Simulation summary

Compound & Space group & Case & Method & Computed electronic band gap [eV] \\
\hline
NaHF2 & Pnnm & (001) surface, 5.2 Å film & hybrid DFT (HSE06) & 8.35 \\
V4InC2As & P-6m2 & (11-20) surface, 7.6 Å film & DFT (r2SCAN) & 0.00 \\